Computed values

| Formula | Space group | Case | Theory | Remark | Result |
|---|---|---|---|---|---|
| (101)-oriented alpha-cristobalite SiO2 with 4.9 Q3 Si-OH surface sites per nm² | - | band of the Si-O stretch of OH bonded to Al and Si (one mode per cell) at the reacting site before the step Al-O-H* + HfCl4 → Al-O-HfCl3* + HCl (earlier: AlMe3 monomer binds at O-H and loses Me as CH4, then H2O replaces the grafted group's Me with OH, releasing CH4 (twice)), 1.6 nm² per periodic cell | PBEsol | such values missed their lab check in r2SCAN+rVV10; less sure, as it couples to atoms that were held | harmonic normal-mode frequency 809 1/cm |
| adsorbate-free (-111) face of monoclinic-phase HfO2 | - | band of the rock of CH3 bonded to Si (the highest in wavenumber of 3 such; 3 modes per cell) at the reacting site after the step SiMe3Cl → SiMe3* + Cl*, 1.3 nm² per periodic cell | rev-vdW-DF2 | such values missed their lab check in r2SCAN+rVV10; the product may have lower forms | intensity-weighted centroid of the harmonic frequencies 837 1/cm |
| H/Si(100)-(2×1) at 1 ML coverage (one H on each dimerized Si) | - | band of the C-N stretch of N bonded to C and Mo (mixed with the symmetric Mo-N stretch of N bonded to C and Mo; the highest in wavenumber of 3 such; one mode per cell) at the reacting site after the step Si-H* + Mo(NtBu)2(NMe2)2 → Si-Mo(NtBu)2(NMe2)* + HNMe2, 1.2 nm² per periodic cell | PBEsol | the product may have lower forms | harmonic normal-mode frequency 1243 1/cm |
| β-Si3N4(0001) surface terminated with 6.0 NH2 and 6.0 NH per nm² | - | band of the rock of CH3 bonded to N (the highest in wavenumber of 3 such; 2 modes per cell) at the reacting site after the step N-H* + HfCp(NMe2)3 → N-Hf(C5H5)(NMe2)2* + HNMe2, 1.5 nm² per periodic cell | r2SCAN+rVV10 | such values missed their lab check in r2SCAN+rVV10; the product may have lower forms | intensity-weighted centroid of the harmonic frequencies 1265 1/cm |
| hexagonal La2O3 | P-3m1 | interstitial H, charge -1, D3d symmetry, local vibrational mode: the 3rd highest of 3, mostly of atoms other than the defect's H | RPBE at r2SCAN's lattice | its lab check passed, but had no case like this; may lie within the host's longitudinal optical band | harmonic vibrational frequency (70-site supercell, single k-point) 557 1/cm |
| hydroxylated (0001) surface of α-Al2O3 at a bridging OH coverage of 15.3 nm⁻² | - | band of the torsion of CH3 bonded to Al (one mode per cell) at the reacting site after the step O-SiMe3* + Al2Me6 → O-Al2Me5* + SiMe4 (earlier: SiMe3(NMe2) binds at O-H and loses NMe2 as HNMe2), 1.4 nm² per periodic cell | rev-vdW-DF2 | such values missed their lab check in r2SCAN+rVV10; the product may have lower forms; less sure, as it couples to atoms that were held | harmonic normal-mode frequency 298 1/cm |
| bare (110)-oriented Mo | - | band of the bend of CH bonded to two C and two Mo (mixed with the C-C stretch of CH bonded to two C and two Mo; the 6th highest in wavenumber of 7 such; 4 modes per cell) at the reacting site before the step C5H5* + H* → CpH (earlier: CpH dissociates at a bond to H), 1.1 nm² per periodic cell | PBEsol | such values missed their lab check in r2SCAN+rVV10 | intensity-weighted centroid of the harmonic frequencies 871 1/cm |
| a-InGaZnO4 with 6.9 surface OH sites per nm² | - | band of the bend of OH bonded to Ga and Mo (one mode per cell) at the reacting site before the step O-MoO2Cl* + H2O → O-MoO2(OH)* + HCl (earlier: MoO2Cl2 binds at O-H and loses Cl as HCl), 1.2 nm² per periodic cell | r2SCAN+rVV10 | such values missed their lab check in r2SCAN+rVV10; one small patch, and a learned potential made the glass | harmonic normal-mode frequency 903 1/cm; harmonic wavenumber after deuteration (H → D) 693 1/cm |
| bare (111)-oriented Ir | - | band of the antisymmetric C-H stretch of CH3 bonded to Al and Ir (the lower in wavenumber of 2 such; one mode per cell) at the reacting site before the step Cl* + AlMe2* → AlMe2Cl (earlier: AlMe2Cl monomer dissociates at its bond to Cl), 1.0 nm² per periodic cell | PBEsol | such values missed their lab check in r2SCAN+rVV10 | harmonic normal-mode frequency 2954 1/cm |
| Ge(110) with adsorbed H covering the rest of the surface | - | band of the wag of BH2 bonded to two Ge (one mode per cell) at the reacting site after the step B2H6(g) → BH3* + BH3(g) (at two bonded surface atoms (bare Ge and bare Ge)), 1.4 nm² per periodic cell | PBEsol | the product may have lower forms | harmonic normal-mode frequency 661 1/cm |
| bare (0001)-oriented Ru | - | band of the symmetric Ru-O stretch of O bonded to C and three Ru (mixed with the motion of the slab's own bonds; skeletal bend at Ru bonded to O and 9 Ru; one mode per cell) at the reacting site before the step OMe* → H2C=O* + H* (earlier: OMe is adsorbed alone), 1.0 nm² per periodic cell | PBEsol | such values missed their lab check in r2SCAN+rVV10 | harmonic normal-mode frequency 335 1/cm |